Simulation summary

compound, case, method, remark, principal ²⁷Al hyperfine value (smallest in size) [MHz], principal ²⁷Al hyperfine value (middle in size) [MHz], principal ²⁷Al hyperfine value (largest in size) [MHz]
α-aluminum oxide, "C_{Al}–H_{i}, charge +1, spin 1/2, about C1 symmetry, nucleus: Al with 6 O at 1.76 to 2.17 Å, 3.14 Å from the atom with the most spin", hybrid DFT (HSE06), this charge is never the stable one; the isotropic part lacks core polarization, 12.1, 12.3, 16.5